DFT results

one Ru atom on free-standing monolayer GaS with one S vacancy in the upper face (where it lands from below) was studied in r2SCAN+rVV10 (remark: this method missed its lab check), where its height above the mid-plane of the sheet equals -3.84 Å.

single Au atom on freestanding 1T-TiS2 monolayer with one S vacancy in the top S layer (initial adsorption site, atom arriving from below) was studied in r2SCAN+rVV10 (remark: this method missed its lab check), where its height above the mid-plane of the sheet equals -2.82 Å.

Within r2SCAN+rVV10, single Fe atom on freestanding 1H-MoS2 monolayer with two adjacent S vacancies in the top S layer (TS for passing through the sheet) is found to have a height above the mid-plane of the sheet of 0.20 Å, a net Bader charge of Fe of 0.37 e, a Hirshfeld atomic spin moment, Fe of 1.06 μB, a N↑ − N↓ of 0 μB, a shortest Fe-S distance of 2.25 Å and a shortest Fe-Mo distance of 2.27 Å.

one Li atom on free-standing monolayer 1H-MoSe2 with a vacancy of one Mo and three of its Se neighbours (cut from the upper face) (where it lands from below) was studied in r2SCAN+rVV10 (remark: this method missed its lab check), where its height above the mid-plane of the sheet equals -1.98 Å.

Within r2SCAN+rVV10, a single Ne atom on a freestanding 1H-MoS2 monolayer with one S vacancy in the top surface (in its physisorption well on the upper side) is found to have a height above the sheet's mid-plane of 3.63 Å, a distance to the defect center projected onto the sheet plane of 0.07 Å, a net Bader charge of neon of -0.02 e, a distance d(Ne–Mo) from the guest Ne to the sheet's closest Mo of 4.02 Å, a distance d(Ne–S) from the guest Ne to the sheet's closest S of 3.63 Å and a displacement of the most displaced sheet atom of 0.01 Å.

Within r2SCAN+rVV10, one Ni atom on free-standing monolayer 1T-PtSe2 with one Pt vacancy (where it lands from above) (remark: this method missed its lab check) is found to have a height above the mid-plane of the sheet of 0.52 Å.

single Cu atom on Se-deficient freestanding monolayer GaSe, one Se atom removed from the top surface (TS for passing through the sheet) was studied in r2SCAN+rVV10, where its height above the mid-plane of the sheet equals -2.86 Å, its net Bader charge of Cu equals 0.35 e, its Hirshfeld atomic spin moment, Cu equals 0.00 μB, its N↑ − N↓ equals 1 μB, its shortest Cu-Se distance equals 2.22 Å and its shortest Cu-Ga distance equals 2.42 Å.

Within rev-vdW-DF2, one Re atom on free-standing monolayer 1H-TaS2 with one S vacancy in the upper face (where it lands from below) (remark: the same calculation in r2SCAN+rVV10 missed its lab check) is found to have a height above the mid-plane of the sheet of -1.19 Å.

one Ir atom on free-standing monolayer 1H-TaS2 with one S vacancy in the upper face (at the transition state for passing through) was studied in rev-vdW-DF2, where its height above the mid-plane of the sheet equals 0.56 Å, its net Bader charge of Ir equals -0.28 e, its Hirshfeld atomic spin moment, Ir equals 0.00 μB, its N↑ − N↓ equals 0 μB, its shortest Ir-S distance equals 2.30 Å and its shortest Ir-Ta distance equals 2.60 Å.

Within r2SCAN+rVV10, one Pt atom on free-standing monolayer 1T-PtS2 with one S vacancy in the upper face (where it lands from below) (remark: this method missed its lab check) is found to have a height above the mid-plane of the sheet of -2.26 Å.

Within rev-vdW-DF2, one Pt atom on suspended single-layer 1H-TaS2 with one O substituting for S on the upper side (at its energetically most favourable site) is found to have a height above the mid-plane of the sheet of -1.61 Å, a net Bader charge of Pt of -0.26 e, a Hirshfeld atomic spin moment, Pt of 0.00 μB, a N↑ − N↓ of 0 μB, a shortest Pt-S distance of 2.26 Å and a shortest Pt-Ta distance of 2.48 Å.

Within r2SCAN+rVV10, one Cr atom on free-standing monolayer GaSe with one Se vacancy in the upper face (at its deepest site) is found to have a height above the mid-plane of the sheet of 0.07 Å, a net Bader charge of Cr of 0.47 e, a Hirshfeld atomic spin moment, Cr of 2.25 μB, a N↑ − N↓ of 2 μB, a shortest Cr-Ga distance of 2.39 Å and a shortest Cr-Se distance of 2.65 Å.

one Co atom on free-standing monolayer GaSe with one Se vacancy in the upper face (where it lands from below) was studied in r2SCAN+rVV10 (remark: this method missed its lab check), where its height above the mid-plane of the sheet equals -2.29 Å.

one Co atom on free-standing monolayer 1T-TiS2 with one S vacancy in the upper face (where it lands from above) was studied in r2SCAN+rVV10 (remark: this method missed its lab check), where its height above the mid-plane of the sheet equals 0.94 Å.

one Ca atom on free-standing monolayer 1H-MoS2 with O in place of one S of the upper face (where it lands from above) was studied in r2SCAN+rVV10 (remark: this method missed its lab check), where its height above the mid-plane of the sheet equals 2.90 Å.

Within r2SCAN+rVV10, single Cr atom on freestanding 1T-HfS2 monolayer with one S vacancy in the top S layer (as adsorbed, incident from above) (remark: this method missed its lab check) is found to have a height above the mid-plane of the sheet of 2.06 Å.

Within r2SCAN+rVV10, Ni adatom on free-standing 1L 1H-MoSe2 with a V_Mo + 3V_Se defect complex of adjacent sites, cut from the upper face (TS for passing through the sheet) (remark: the top is a crossing of two electronic states) is found to have a height above the mid-plane of the sheet of -0.15 Å, a net Bader charge of Ni of 0.18 e, a Hirshfeld atomic spin moment, Ni of 0.30 μB, a N↑ − N↓ of 2 μB, a shortest Ni-Se distance of 2.25 Å and a shortest Ni-Mo distance of 2.78 Å.

Within r2SCAN+rVV10, single Pb atom on freestanding 1H-MoSe2 monolayer with one Se vacancy in the top Se layer (TS for passing through the sheet) is found to have a height above the mid-plane of the sheet of -1.64 Å, a net Bader charge of Pb of 0.48 e, a Hirshfeld atomic spin moment, Pb of 0.14 μB, a N↑ − N↓ of 2 μB, a shortest Pb-Se distance of 2.49 Å and a shortest Pb-Mo distance of 2.67 Å.

single Nb atom on freestanding 1T-ZrS2 monolayer with one S vacancy in the top S layer (initial adsorption site, atom arriving from below) was studied in r2SCAN+rVV10 (remark: this method missed its lab check), where its height above the mid-plane of the sheet equals -2.07 Å.

Within r2SCAN+rVV10, single Sb atom on freestanding 1H-MoTe2 monolayer with one Te vacancy in the top Te layer (TS for passing through the sheet) is found to have a height above the mid-plane of the sheet of -1.90 Å, a net Bader charge of Sb of 0.19 e, a Hirshfeld atomic spin moment, Sb of 0.10 μB, a N↑ − N↓ of 1 μB, a shortest Sb-Mo distance of 2.65 Å and a shortest Sb-Te distance of 2.69 Å.

Within r2SCAN+rVV10, single Al atom on freestanding 1T-PtS2 monolayer with one S vacancy in the top S layer (TS for passing through the sheet) is found to have a height above the mid-plane of the sheet of -1.00 Å, a net Bader charge of Al of 2.31 e, a shortest Al-S distance of 2.20 Å, a shortest Al-Pt distance of 2.40 Å and a structural deformation energy of the sheet of 2.11 eV.

one Cu atom on free-standing monolayer 1H-TaS2 with one S vacancy in the upper face (where it lands from below) was studied in rev-vdW-DF2 (remark: the same calculation in r2SCAN+rVV10 missed its lab check), where its height above the mid-plane of the sheet equals -2.01 Å.

one Pd atom on suspended single-layer 1H-MoTe2 with one O substituting for Te on the upper side (initial adsorption site, atom arriving from below) was studied in r2SCAN+rVV10 (remark: this method missed its lab check), where its height above the mid-plane of the sheet equals -3.04 Å.

Within r2SCAN+rVV10, one Ag atom on free-standing monolayer 1H-WSe2 with a vacancy of one W and three of its Se neighbours (cut from the upper face) (at the transition state for passing through) is found to have a height above the mid-plane of the sheet of -1.44 Å, a net Bader charge of Ag of 0.10 e, a Hirshfeld atomic spin moment, Ag of 0.04 μB, a N↑ − N↓ of 1 μB, a shortest Ag-Se distance of 2.61 Å and a shortest Ag-W distance of 2.76 Å.